Computed values

Within r2SCAN, PdHfAs [P-62m, #189] is found to have a unit cell dimension a of 6.696 Å, a c-axis lattice parameter of 3.935 Å, a mass density of 11.73 g cm⁻³, an avg. NN distance r_NN of 2.576 Å and a shortest interatomic distance of 2.489 Å. A (100)-oriented surface of Ni4Pd3Co [I4/mmm, #139] (film thickness 3.7 Å) was studied in PBEsol+SOC (remark: doubtful: it includes the strain energy of another functional's geometry), where its E_surf equals 2.2 J/m^2. Lu2CCl2 [R-3m, #166] was studied in rev-vdW-DF2, where its calculated smallest direct gap equals 0.993 eV. AlZrSr2O6 [Fm-3m, #225] was studied in r²SCAN+D3(BJ), where its near-Fermi-level density of states (DOS, window half-width ≈ 0.4 eV) equals 0.467 states/eV per atom.